According to LAK ΔSCF on r2SCAN geometries, a Ga atom (neighbours O at 1.87, 1.88 and 1.91 Å; H at 1.52 Å; nearest metal Ga at 2.89 Å; 1.52 Å from the defect) at interstitial H (charge -1; as H on metal; nearest metals Ga at 1.5 Å, Zn at 2.5 Å, In at 2.6 Å, Zn at 2.9 Å and In at 3.3 Å) in amorphous InGaZnO4 generated with a cooling rate of 270 K/ps (remark: not checked against measurements; a learned potential made the glass; usually not the lowest form at this charge; without the cell's charged background, about 0.2 eV higher per unit of positive charge) has a core-level Ga 2p binding-energy shift (relative to its element's mean in the defect-free film) of -0.15 eV.
At the HSE06-D3(BJ) on r2SCAN+rVV10 geometries level, a single NH3 molecule on a pristine freestanding hexagonal SiO2 bilayer (at the equilibrium physisorption geometry) shows a calculated gap between the filled and empty levels at Γ (in a periodic sheet of 84 atoms) of 5.55 eV.